First-principles data

Calculations on Cs₄PbBr₆ (space group R3̄c) (at the lattice parameters of Cs₄PbI₆) with HSE06@PBE yield a theoretical energy band gap of 4.58 eV. With PBE0@PBE, we obtain for cinnabar-type HgSe (space group P3₂21) ((0001) biaxial strain, ε = +1%) a theoretical energy band gap of 1.68 eV. In experiments on unstrained HgSe (F-43m), the band gap is 0.0 eV (zero-gap material). With DFT-HSE06, we obtain for V₄GaTe₈ (space group F4̄3m) a theoretical energy band gap of 0.00 eV. Calculations on BiSbSeTe2 (space group R3m) with vdW-DF-C09 (remark: doubtful: the gap is so narrow that the bands may be crossed or inverted) yield a theoretical energy band gap of 0.11 eV. Calculations on InAsS2 (space group P-6m2) with DFT-HSE06 yield a theoretical energy band gap of 0.00 eV. With GW (G0W0 from PBE), we obtain for GeSi₂ (space group P3̄m1) (uniaxial [11̄00] strain of +2.4%) a theoretical energy band gap of 0.79 eV. Calculations on Sc₂Mo₄Al₃C₃ (space group Cmcm) (+1.6% biaxial strain parallel to (001), zero out-of-plane strain) with DFT-PBE yield a theoretical energy band gap of 0.00 eV. With DFT-r2SCAN, we obtain for LaYH₆O₆ (space group P6̄) a theoretical energy band gap of 4.28 eV. With SCAN, we obtain for TiTaGe₂ (space group Pmm2) a theoretical energy band gap of 0.00 eV. Calculations on ordered AlP₀.₂₅As₀.₇₅ (space group Pmm2) with GW (G0W0 from PBE) yield a theoretical energy band gap of 1.95 eV. Calculations on RuMo3Si8 (space group Cmmm) (-1% uniaxial strain along [010]) with DFT-PBE yield a theoretical energy band gap of 0.00 eV. With DFT (LDA), we obtain for ordered Sc₀.₅In₀.₅N (space group P3̄m1) (under uniaxial strain of +2.4% in the [0001] direction, other dimensions fixed) a theoretical energy band gap of 0.49 eV.